Calculated properties

Task: estimate the r²SCAN+rVV10 with HSE06 band edges result for Fdd2 PtF4(010) on Fm-3m BaSe(100).
Answer: valence offset (film less substrate) -1.45 eV and conduction offset (film less substrate) -0.811 eV

Task: estimate the r²SCAN+rVV10 with HSE06 band edges result for cubic CuI(110)/ZnTe(110).
Answer: valence offset (film less substrate) -0.0671 eV and conduction offset (film less substrate) 0.455 eV

Task: estimate the r²SCAN+rVV10 with HSE06 band edges result for SrCaGe(001)/rhombohedral Ga2O3(01-12), fit 2.
Answer: valence offset (film less substrate) 4.76 eV and conduction offset (film less substrate) 0.985 eV

Task: estimate the r²SCAN+rVV10 with HSE06 band edges result for SnF4(001)/BaZrO3(100).
Answer: valence offset (film less substrate) -3.97 eV and conduction offset (film less substrate) -3.11 eV

Q: What does r²SCAN+rVV10 with HSE06 band edges give for Cmcm SnSe(010) on Imma Zn2SnO4(001) [spinel (100)]?
A: The valence offset (film less substrate) is 2.62 eV and the conduction offset (film less substrate) is 0.296 eV.

Task: estimate the r²SCAN+rVV10 with HSE06 band edges result for AlInN2(100) [wurtzite (11-20)]/LiCoO2(10-14).
Answer: valence offset (film less substrate) 0.601 eV and conduction offset (film less substrate) -1.14 eV

Task: estimate the r²SCAN+rVV10 with HSE06 band edges result for B6As(0001)/Ag2SeO4(001).
Answer: valence offset (film less substrate) 0.274 eV and conduction offset (film less substrate) 1.63 eV

Q: What does r²SCAN+rVV10 with HSE06 band edges give for Ba3As2O8(01-12)/SnO2(100)?
A: The valence offset (film less substrate) is 0.0860 eV and the conduction offset (film less substrate) is 3.50 eV.

Q: What does r²SCAN+rVV10 with HSE06 band edges give for Li3NbO4(110)/Ge(110)?
A: The valence offset (film less substrate) is -3.67 eV and the conduction offset (film less substrate) is 1.14 eV.

Q: What does r²SCAN+rVV10 with HSE06 band edges give for P63/mmc AgAlO2(10-10) on P-4m2 InGaSb2(112) [zincblende (110)]?
A: The valence offset (film less substrate) is -2.14 eV and the conduction offset (film less substrate) is 0.625 eV.

Q: What does r²SCAN+rVV10 with HSE06 band edges give for BaF2(110)/ScNiBi(110), fit 2?
A: The valence offset (film less substrate) is -7.17 eV and the conduction offset (film less substrate) is 1.46 eV.

Task: estimate the r²SCAN+rVV10 with HSE06 band edges result for MgGeAs2(001)/hexagonal MoTe2(0001), fit 2.
Answer: valence offset (film less substrate) 0.0349 eV and conduction offset (film less substrate) 0.339 eV

In experiments on the interface of GaSb with ZnTe, the valence band offset is 0.34 eV (GaSb's edge is the higher, (110) face, crystalline ZnTe on GaSb(110), photoemission) and the conduction band offset is 1.25 eV (in size, crystalline ZnTe on GaSb(110), photoemission).
Q: What does r²SCAN+rVV10 with HSE06 band edges give for ZnTe(110)/GaSb(110)?
A: The valence offset (film less substrate) is -0.773 eV and the conduction offset (film less substrate) is 0.647 eV.

Q: What does r²SCAN+rVV10 with HSE06 band edges give for LaCuOS(001)/Si(110), fit 4?
A: The valence offset (film less substrate) is -0.350 eV and the conduction offset (film less substrate) is 1.39 eV.

Q: What does r²SCAN+rVV10 with HSE06 band edges give for MgWO4(010)/LiI(100)?
A: The valence offset (film less substrate) is -2.26 eV and the conduction offset (film less substrate) is -2.41 eV.

Task: estimate the r²SCAN+rVV10 with HSE06 band edges result for HgCdTe2(100) [zincblende (110)]/Sr2Si(100).
Answer: valence offset (film less substrate) -0.585 eV and conduction offset (film less substrate) -0.944 eV

Task: estimate the r²SCAN+rVV10 with HSE06 band edges result for MoSe2(0001)/tetragonal BaTiO3(100).
Answer: valence offset (film less substrate) 1.66 eV and conduction offset (film less substrate) -0.222 eV

Q: What does r²SCAN+rVV10 with HSE06 band edges give for Ba2PCl(0001)/BaNiO3(10-10)?
A: The valence offset (film less substrate) is 2.30 eV and the conduction offset (film less substrate) is 0.915 eV.

Task: estimate the r²SCAN+rVV10 with HSE06 band edges result for LaCuOSe(102)/BiSe2(100).
Answer: valence offset (film less substrate) 0.472 eV and conduction offset (film less substrate) 2.15 eV

Task: estimate the r²SCAN+rVV10 with HSE06 band edges result for K2O(111)/La2SiO5(100).
Answer: valence offset (film less substrate) 1.11 eV and conduction offset (film less substrate) -1.91 eV

Q: What does r²SCAN+rVV10 with HSE06 band edges give for R-3m GeSb2Te4(0001) on P-3m1 SrMg2Bi2(0001)?
A: The valence offset (film less substrate) is -0.900 eV and the conduction offset (film less substrate) is -1.24 eV.

Q: What does r²SCAN+rVV10 with HSE06 band edges give for Fm-3m K2PtCl6(111) on P63/mmc WSe2(0001)?
A: The valence offset (film less substrate) is -2.33 eV and the conduction offset (film less substrate) is -0.819 eV.

Q: What does r²SCAN+rVV10 with HSE06 band edges give for BaO(100)/Te(10-10)?
A: The valence offset (film less substrate) is -1.30 eV and the conduction offset (film less substrate) is 1.51 eV.

Task: estimate the r²SCAN+rVV10 with HSE06 band edges result for Cu2O(110)/Li3NbO4(110).
Answer: valence offset (film less substrate) 3.34 eV and conduction offset (film less substrate) -0.192 eV